Computed values

N2 on acac-precovered Rh(111) (1.9 acac/nm²), 1.57 nm² cell, acac: acetylacetonate by RPBE//rev-vdW-DF2 (remark: the same calculation in rev-vdW-DF2 missed its lab check on clean surfaces; the clean surface's cell may differ in width) → ΔΔE_ads vs. clean surface (positive = weaker binding) 0.11 eV
MoO2Br2 on the (321) surface of molybdenum precovered with 7.2 CH3 species per nm², simulation cell of 1.11 nm² in the surface plane by rev-vdW-DF2 (remark: this method missed its lab check on clean surfaces; the layer rearranges into a higher form than its reference, and a lower one may exist; an adsorbed state may be short-lived; it may split as it lands; the search may have missed a lower arrangement of the layer) → ΔΔE_ads vs. clean surface (positive = weaker binding) 2.83 eV
CH3CH(CH3)OH on Ir(111) at an initial Cp coverage of 1.9 nm⁻², simulation cell of 1.61 nm² in the surface plane by optB88-vdW//rev-vdW-DF2 (remark: the same calculation in rev-vdW-DF2 missed its lab check on clean surfaces; the layer has a lower arrangement that the search missed; the clean surface's cell may differ in width; it binds differently on the clean surface) → ΔΔE_ads vs. clean surface (positive = weaker binding) 0.15 eV
Ru(C2H5)Cp(CO)2 adsorbed on Ru(0001) precovered with 7.5 NH per nm², simulation cell of 1.59 nm² in the surface plane by optB88-vdW//rev-vdW-DF2 (remark: the same calculation in rev-vdW-DF2 missed its lab check on clean surfaces; the layer has a lower arrangement that the search missed) → ΔΔE_ads vs. clean surface (positive = weaker binding) 0.74 eV
Si2H6 adsorbed on Ni/Si-terminated NiSi(111) precovered with 1.9 ethylcyclopentadienyl groups per square nanometre, simulation cell of 1.54 nm² in the surface plane by r²SCAN+rVV10//rev-vdW-DF2 (remark: the same calculation in rev-vdW-DF2 missed its lab check on clean surfaces; an adsorbed state may be short-lived; the clean surface's cell may differ in width; it binds differently on the clean surface) → ΔΔE_ads vs. clean surface (positive = weaker binding) 0.16 eV
Sc(Me-amd)Cp2 adsorbed on Al/Sc-terminated Al3Sc(111) precovered with 3.4 C2H5 per nm², 2.03 nm² cell, Me-amd: N,N'-dimethylacetamidinate by optB88-vdW//rev-vdW-DF2 (remark: the same calculation in rev-vdW-DF2 missed its lab check on clean surfaces; it binds differently on the clean surface) → ΔΔE_ads vs. clean surface (positive = weaker binding) 0.24 eV